DFT results

- the gas-phase reaction Al(Me-amd)(C2H5)2 → Al(Me-amd)(C2H5)(CH2) + CH3, Me-amd: N,N'-dimethylacetamidinate: rev-vdW-DF2//PBE0-D3(BJ) (remark: not checked against measurements) ΔH_rxn at 298 K 346.4 kJ/mol
- gas-phase ion-pair formation e⁻ + SiH(NEt2)2 → SiH(NEt2)⁻ + NEt2⁺ (rearranged) + e⁻: B2GP-PLYP-D3(BJ)//ωB97X-D3(BJ) (remark: not checked against measurements) thermodynamic threshold (T = 0 K) 7.25 eV
- zirconium-doped rocksalt AlN, dopant site fraction 18.8%, compensating cation-vacancy site fraction 6.25%, fully relaxed, single Al36Zr9N48 SQS: r²SCAN+rVV10 (remark: not checked against measurements) a lattice parameter 4.188 Å
- gaseous SbFCl, name: chlorofluoroantimony: ωB97M-V//ωB97X-D3(BJ) (remark: a ground state's spin is unsure) anion energy change on optimisation from the neutral molecule's geometry -0.18 eV
- Cr(CO)6 on unpassivated NiAl(110), adsorbed as the whole molecule, 1.08 per square nanometre: rev-vdW-DF2 (remark: the same calculation in r2SCAN+rVV10 missed its lab check; at best metastable, as a reacted form is lower in r2SCAN+rVV10) adsorption energy (negative if bound) -0.28 eV
- reaction GeCl2(NH2)(g) + e⁻ → GeCl(NH2)⁺(g) + Cl⁻(g) + e⁻: PBE0-D3(BJ)//ωB97X-D3(BJ) (remark: not checked against measurements) thermodynamic threshold (T = 0 K) 7.93 eV
- Ti vacancy defect on the FeB-type TiSi(010) surface terminated by both Si and Ti atoms, unreconstructed surface: r²SCAN + transition-state theory with r²SCAN vibrations (remark: this method missed its lab check on pure metals' adatoms; may include the magnetism of the slab's underside; uses lower magnetic states in which it wasn't relaxed; this ideal face wouldn't be stable in equilibrium) base-10 logarithm of the defect diffusion coefficient (cm²/s) across [001] at 300 °C -15.2, log10(δD_s / cm³ s⁻¹) at 100 °C across [001], stoichiometric crystal -37.1, log10(δD_s / cm³ s⁻¹) at 300 °C across [001], stoichiometric crystal -27.1, log10(δD_s / cm³ s⁻¹) at 400 °C across [001], stoichiometric crystal -24.4
- amorphous 3:2:1 indium-gallium-zinc oxide, Zn atom (bonded to 5 O; 3.82 Å from the defect) at an O vacancy (charge +2; the missing O was bonded to 3 In and 1 Ga; nearest metals In at 2.1 Å, In at 2.5 Å, In at 2.5 Å, Ga at 2.8 Å and Ga at 3.7 Å): r²SCAN (remark: such values missed their lab check; a learned potential made the glass) nuclear quadrupole coupling constant C_Q of ⁶⁷Zn -19.3 MHz, EFG asymmetry parameter η 0.84
- tantalum at a Σ5 coincidence-site-lattice symmetric tilt boundary in fcc Cu, (310) plane and [001] tilt axis, on Cu sites, solute coverage 2.47 atoms/nm²: LAK + Landauer transport (remark: the same calculation in r2SCAN missed its lab check on pure metals' clean boundaries; may not be converged) ΔRA relative to the clean boundary 0.398 fΩ m², ASR (area-specific resistance) 0.555 fΩ m², mean electron reflectance 38.8 %, Landauer conductance divided by cross-sectional area 0.6989 ×10¹⁵ S/m²
- single Ir_Si defect 1.5 Å beneath the Si-terminated CoSi2(111) surface: rev-vdW-DF2 Ir height above the topmost atoms of the clean surface -1.38 Å, off-site relaxation distance of iridium 0.08 Å, shortest Ir–Co distance 2.34 Å, shortest Ir–Si distance 2.60 Å, AIM atomic charge q_Ir -0.62 e, maximum host-atom displacement 0.05 Å
- gas-phase dissociation Au(CNMe) → Au + CNMe, CNMe: methyl isocyanide: ωB97M-V//ωB97X-D3(BJ) (remark: not checked against measurements) bond dissociation energy at 0 K 0.84 eV
- θ-CuAl2(001) slab with one Ni atom substituted at the Cu site 3.5 Å below its Al-terminated surface: r²SCAN+rVV10 on rescaled rev-vdW-DF2 geometries (remark: the same calculation in rev-vdW-DF2 missed its lab check on pure metals) E_sub (Ni replacing Cu, vs. solid Cu and FM solid Ni) -1.02 eV
- gas-phase ligand-exchange TS for SiH3N(CH3)2 + Al(CH3)2Cl → SiH2ClN(CH3)2 + AlH(CH3)2, on the singlet potential energy surface: ωB97X-D3(BJ) distance between the Al and H atoms of the bond being made 1.65 Å, Mayer bond order of the developing aluminum–hydrogen bond 0.57
- monoclinic gallium(III) oxide, complex formed by magnesium on the gallium site and interstitial hydrogen, Ga site (6 × O, 1.94–2.07 Å), q = 0: r²SCAN (remark: such values missed their lab check) initial-state O 1s core-level binding energy shift relative to the pristine crystal for an atom 0.9 Å from the defect center 1.46 eV, initial-state O 1s core-level binding energy shift relative to the pristine crystal for an atom 2.1 Å from the defect center -0.47 eV, initial-state O 1s core-level binding energy shift relative to the pristine crystal for an atom 2.4 Å from the defect center -0.22 eV, initial-state O 1s core-level binding energy shift relative to the pristine crystal for an atom 2.6 Å from the defect center -0.71 eV, initial-state O 1s core-level binding-energy shift relative to the perfect crystal (single atom 2.8 Å from the defect center, lower value of the 2 inequivalent sites at that distance) -0.60 eV, initial-state O 1s core-level binding energy shift relative to the pristine crystal, averaged over 2 atoms at 2.8 Å from the defect center (higher value of 2 inequivalent site types at that distance) 0.04 eV
- reaction 10/3 RhAl(s) + Rh(Me-amd)(CO)2(g) → 2/3 Al2O3(s) + 2 AlN(s) + 13/3 Rh(s) + 15/4 C(s) + 9/4 CH4(g), Me-amd: N,N'-dimethylacetamidinate: RPBE//rev-vdW-DF2 (remark: this method missed its lab check, putting depositions too far uphill) electronic energy change of the reaction, ΔE -5.64 eV, reaction free energy at 200 °C with each gas at 1 bar -5.60 eV, reaction free energy at 300 °C with each gas at 1 bar -5.56 eV, reaction free energy at 400 °C with each gas at 1 bar -5.52 eV
- dissociation of adsorbed Al(CH3)F2 into adsorbed AlF2 and CH3 on the Al-terminated Al3Ta(110) surface: RPBE//rev-vdW-DF2 transition-state energy relative to the adsorbed reactant 0.97 eV, apparent activation barrier, referenced to the gas-phase reactant -0.45 eV
- thermal ALD of Rh on Rh(111) from RhH(PF3)4, then O2, doses: 10 Pa for 2 s then 100 Pa for 10 s, with 5 s purges: a mean-field microkinetic model on RPBE//rev-vdW-DF2 (worse than guessing on published processes) (remark: this model missed its lab check; no growth of Rh, with solid RhO2 favoured; that may be false, as this functional puts deposition too far uphill) net per-cycle Rh growth at 100 °C 0.00 atoms/nm², net per-cycle Rh growth at 200 °C 0.00 atoms/nm², net per-cycle Rh growth at 300 °C 0.00 atoms/nm²
- amorphous indium-gallium-zinc oxide with a cation ratio of In:Ga:Zn = 1:2:1: G₀W₀@r²SCAN (remark: a learned potential made the glass; larger cells give narrower gaps) calculated band gap counting localised tail states as part of the bands 3.27 eV
- diamond cubic silicon, complex formed by a substitutional selenium dopant and interstitial nitrogen, charge +1, Cs symmetry, local vibrational mode: the highest of 3: r²SCAN change in harmonic vibrational frequency on ¹⁵N labelling of the ¹⁴N atom of the defect -28.5 cm⁻¹
- InGaZnO4 (space group P2/m), Co on Ga's site, with its cations ordered, net spin 3 μB at charge +1 and 4 μB at charge 0: HSE (remark: the spin is unsure; such barriers missed their lab check, and real ones can be far lower) classical electron-capture energy barrier from the crossing of the configuration-coordinate curves, initial charge +1 0.49 eV
- the aqueous cleavage of the Si-O bond of Si(CH3)3-OH (a cluster model of a low-k organosilicate) by HF, 3 further explicit waters, etchant at 1 mol/L, direct path with no adduct: ωB97M-V/SMD//B3LYP-D4 (remark: this method missed its lab check; the change with temperature is unreliable) largest free energy barrier at 80 °C measured from the reactants or any preceding minimum 105.5 kJ/mol, log10 of the Eyring rate constant per bond (s⁻¹) at 80 °C and 1 M etchant -2.7
- HNMe2 adsorbed on bare monoclinic HfO2(001), coverage 0.95 per nm², intact: ωB97M-V//r²SCAN+rVV10 (remark: the surface is metastable, as it has a lower form) adsorption energy (negative if bound) -1.76 eV
- titanium-doped tetragonal-phase ZrO2 (P42/nmc), doping level 3.12% of cation sites, fully relaxed, single Zr31TiO64 SQS: HSE06 on r²SCAN+rVV10 geometries (remark: the same calculation in r2SCAN+rVV10 missed its lab check) energy difference from the polar Pca2_1 phase, E − E(Pca2_1) 24.8 meV per formula unit
- Hf0.5Zr0.5O2 (polar orthorhombic, Pca2_1) co-doped with Al on 3.12% and Y on 3.12% of cation sites, with charge-compensating vacancies on 1.56% of the O sublattice, zero stress, single Hf15Zr15AlYO63 SQS cell, homogeneous polarization switching with polar and spacer layers interchanged: r²SCAN (remark: not checked against measurements) E_reversed − E_initial (dopants fixed in place) 21.8 meV per formula unit, spontaneous polarization P_s (half the switched charge along c) 44.0 μC cm⁻²
- wurtzite GaN with Sc on 25% of the cation sites, (0001) film at -1% biaxial strain, one quasi-random Ga36Sc12N48 cell: GGA-PBEsol (remark: not checked against measurements) a lattice parameter 3.236 Å, c 5.243 Å
- gas-phase ligand-exchange reaction MoF5 + Al(CH3)3 → Mo(CH3)F4 + Al(CH3)2F: PW6B95-D3(BJ)//ωB97X-D3(BJ) (remark: not checked against measurements) heat of reaction ΔH at 298 K -123.7 kJ/mol
- e + InClI2 → Cl + InI2+ + 2e (dissociative ionization, gas phase): B2GP-PLYP-D3(BJ)//ωB97X-D3(BJ) (remark: not checked against measurements) thermodynamic threshold (T = 0 K) 10.86 eV
- the aqueous cleavage of the Si-O bond of Si(OSiH3)3-OH (a cluster model of SiO2) by H2F3⁻, 3 further explicit waters, etchant at 1 mol/L, an alternative to the lowest path found, associative path: ωB97M-V/C-PCM//B3LYP-D4 (remark: this method missed its lab check) largest free energy barrier at 25 °C measured from the reactants or any preceding minimum 58.5 kJ/mol
- aqueous conversion of [YCl2(OH)(H2O)4] (pentagonal bipyramidal, singlet) to [YCl2(OH)(H2O)5] (dodecahedral, singlet), stoichiometry completed with H₂O(l): LC-ωPBE-D3(BJ)/SMD//B3LYP-D4 with no outer waters (remark: not checked against measurements) standard Gibbs free energy change at 25 °C 9.9 kJ/mol
- unsaturated Ge bond with Ge_2Si back-bonds near the SiO2/Si0.25Ge0.75(001) interface, Si0.25Ge0.75 being strain-free, depth in Si0.25Ge0.75 = 0.5 Å, relative to interface 2: TASK (remark: one site in one model; one charge is only metastable; the same calculation in HSE06 failed its lab check on Si and SiC) energy of the +1/0 transition level relative to the valence-band edge of Si0.25Ge0.75 -0.70 eV
- S in place of one Ni atom in the top plane of the ferromagnetic Ni(100) surface, S displaced from the lattice site after relaxation: RPBE on rescaled rev-vdW-DF2 geometries (remark: the same calculation in rev-vdW-DF2 missed its lab check on pure metals) E_sub (S vs. H2S(g) − H2(g), Ni vs. FM solid Ni) -1.38 eV, energy of the impurity at this site relative to the same kind of site 5.2 Å deep (negative means more stable here) -2.29 eV
- Ti-substituted W(100) (one host atom replaced in the top layer): RPBE on rescaled rev-vdW-DF2 geometries (remark: the same calculation in rev-vdW-DF2 missed its lab check on pure metals) formation energy of substitutional Ti on the W site (referenced to the elemental solids) -1.30 eV, energy of the impurity at this site relative to the same kind of site 4.6 Å deep (negative means more stable here) -0.88 eV